Computed values

PtC2O2Cl2 in Cmcm, No. 63
functional: DFT (r2SCAN)
ε_inf: 2.58

Ra2LaBiO6 in R-3, No. 148
functional: DFT (r2SCAN)
ε_inf: 4.51
lowest zone-centre optical mode frequency: 23 cm^-1
maximum zone-center phonon frequency with LO-TO splitting: 648 cm^-1

CaBr2 in C2/c, No. 15
functional: DFT (r2SCAN)
ε_inf: 2.95